DFT results

AgCuBiO4 (Imma) | HSE06 hybrid DFT | density of states within about 0.4 eV of the Fermi energy: 0.155 states/eV per atom | spin polarisation of the electronic states near the Fermi level: 14.26 % | maximum site-projected spin moment: 0.731 Bohr magnetons
rhombohedral Cd₆SO₅ (R3, rhombohedral) | MACE-MPA-0 (machine-learned potential) | transverse elastic wave velocity in the polycrystal: 1.701 km s⁻¹ | elastic Debye temperature θD: 218.1 K
tetragonal ytterbium oxybromide (P4/nmm, tetragonal), 2D slab, 1-layer slab | r2SCAN+D3(BJ) (remark: 4f levels left out) | IP: 7.6 eV
cubic chromium (Pm3̄n, cubic), substitutional vanadium (14-fold site), on 1 of 32 sublattice sites | DFT (PBEsol) | substitution energy E_sub: -0.1 eV
monoclinic MnRu₅ (P2/m, monoclinic) | r2SCAN meta-GGA | total magnetic moment per atom: 0.3 μB per atom
tetragonal CoPdP(100) (P4/nmm, tetragonal), 5.3 Å thick film | HSE06 hybrid DFT | WF: 4.9 eV
tetragonal Mo₄BSi (P4/mcc, tetragonal) | mTASK | computed Eg: 0.0 eV
orthorhombic Ga₅Sb₂AsSe₃ (Pmm2, orthorhombic) | DFT-LDA (remark: doubtful: it includes the strain energy of another functional's geometry) | mixing energy relative to Ga₅As₃Se₃ and Ga₅Sb₃Se₃ in the Pmm2 structure: 10.20 meV per atom